crystal  method  remark  result  lab value
AlSb(100) on cubic CdSe(100), coincidence cell 3  r²SCAN+rVV10 with dielectric-dependent hybrid r²SCAN band edges  this method missed its lab check  conduction band lineup (AlSb measured from CdSe) 0.94 eV  -
Ge(110) on cubic CdS(110)  r²SCAN+rVV10  this method missed its lab check  conduction band lineup (Ge measured from CdS) 0.47 eV  the interface of Ge with CdS: conduction band offset 0 eV (in size, amorphous Ge on cleaved CdS, photoemission)